Simulation summary

As2CuMnSr [I-4m2]
functional: PBEsol
ΔEf: -0.55 eV per atom

Cu6Zn [C2/m]
functional: PET-OMat-S (machine-learned potential)
ΔEf: -0.03 eV per atom